Q: What does HSE06 give for Zn3K2O4 (C2/c, No. 15)?
A: The calculated minimum direct energy gap is 3.12 eV and the calculated band-gap energy (incl. SOC) is 3.11 eV.